Compound, Case, Functional, Remark, Result
S_Te defect in a free-standing 2H-WTe2 monolayer, -, HSE06, "such sites, shapes and spins missed their lab check", "total magnetic moment (spin only) in charge state 0 0.0 Bohr magnetons; nearest-neighbour S–W distance in charge state 0 2.40 angstrom; atomic charge of S by Bader partitioning, total charge 0 -0.87 e"
interstitial O near the interface of amorphous HfO2 on amorphous InGaZn4O7, "2.4 Å into the amorphous HfO2 from interface 1, bonded to 3 Hf + 1 O at charge +2, bonded to 4 Hf at charge -2", HISS, one site in one model; includes a wider rearrangement of the stack; the defect moves or rebonds away from this site; not converged with the cell's size; the same calculation in HSE06 missed its lab check, (0/-2) charge transition level above the VBM of amorphous InGaZn4O7 2.73 eV